First-principles data

crystal & space group & theory & London magnetic penetration depth of the defect-free crystal (r2SCAN plus any SOC correction) [nm] & r2SCAN superconducting coherence length in the clean limit, including any spin-orbit correction [nm] & λ$_{ep}$⟨(ħω)²⟩ in r²SCAN, including any correction for spin–orbit coupling [meV²] & Allen-Dynes logarithmic average frequency ω$_{ln}$ (r2SCAN, any SOC correction included) [meV] \\
\hline
Sc2ZrN3 & Immm & DFT (r2SCAN) & 41 & 3729 & 891 & 44.9 \\